Computed values

a Hf3CN(11-23) slab (R-3) was studied in r²SCAN, where its surface energy equals 2.1 J/m2.